First-principles data

* namansilite (NaMnSi2O6): r2SCANh calculated maximum gap around the Fermi energy 2.297 eV, calculated occupied-unoccupied gap 2.297 eV, maximum local spin moment 3.479 μ_B
* tetragonal WPt8 (I4/mmm, no. 139): DFT (r2SCAN) formation energy -0.21 eV atom⁻¹
* monoclinic Mo2ReSe6 (Cm, no. 8): r2SCAN+D3(BJ) formation energy -0.55 eV atom⁻¹
* trigonal Au5In2Sb2 (P-3m1, no. 164): DFT (r2SCAN) length of lattice vector a 4.053 Å, c 14.33 Å, ρ 11.88 g cm⁻³, mean nearest-neighbor separation 2.821 Å, minimum distance between any two atoms 2.780 Å
* trigonal WCoNi2Si5 (P3m1, no. 156), (11-20) slab, 5.6 Å thick film: DFT (r2SCAN) mean nearest-neighbor separation 2.262 Å, height difference between the highest and lowest nuclei in the film 4.197 Å, minimum distance between any two atoms 2.134 Å
* Ag4Cu, thin (001)-oriented layer, thickness ≈ 11 Å, indexed as {103} in the underlying tetragonal cell: HISS electronic density of states near the Fermi level (within about 0.2 eV) 0.220 states/eV per atom
* Au6Ag5In (Immm): PET-MAD-S 1.6 (machine-learned potential) G_VRH 22.71 GPa, Hill-averaged Young's modulus 63.40 GPa, isotropic Poisson ratio (VRH) 0.396, polycrystalline longitudinal sound velocity 3.051 km s⁻¹, S-wave velocity of the polycrystalline material 1.266 km s⁻¹, Debye temperature from elastic constants 162.9 K
* trigonal TiTa2WN4 (P3m1, no. 156), (11-20) slab, 5.8 Å thick film: DFT-PBEsol surface energy 3.11 J/m2
* monoclinic Rh5NiIn6 (P2/m, no. 10), neutral Ni_{In} center (next to 6 In, 2 Ni and 6 Rh), 24-atom supercell, elemental reference states: DFT-PBEsol formation energy E_f 1.17 eV
* rhombohedral Ga2AlB2As5 (R3m, no. 160), (11-20) slab, 5.6 Å thick film: DFT-PBEsol (remark: doubtful: the cell isn't fully relaxed) calculated energy band gap 0.00 eV
* orthorhombic sodium thiophosphate (Pmn2_1, no. 31): DFT (LDA) strong optical absorption onset E_onset at 10 μm⁻¹ 3.756 eV, reflectance at 589 nm 13.46 %, n at 589 nm 2.159, optical constant k at λ = 589 nm 0.000, n at 193 nm 2.037, optical constant k at λ = 193 nm 0.917
* cubic RuPdZnGa (F-43m, no. 216), neutral Ru_{Zn} center, 32-atom supercell, elemental reference states: PET-OMat-S (machine-learned potential) formation energy E_f 1.76 eV
* Y2In5Sn (Pbam), neutral In-on-Sn antisite, 32-atom cell: DFT-PBEsol electronic density of states near the Fermi level (within about 0.4 eV) 0.410 states/eV per atom
* silicon-III, Ga_{Si} center, on 1 of 64 sublattice sites: WC (remark: doubtful) total magnetization of the cell 0.006 μ_B, maximum local spin moment 0.001 μ_B
* Fe3Co2Ni2 (R3m): MEAM (force field) (remark: without LO-TO splitting) highest phonon wavenumber at q = 0 (without LO–TO splitting) 294 cm⁻¹
* Cu2InBS4 (I-4), P substituting for S, 1 in 20: PBEsol+D3(BJ) (remark: doubtful: the moment doesn't fit the electron count, so bands are partly filled on this k-mesh) total magnetization of the cell 0.824 μ_B, maximum local spin moment 0.122 μ_B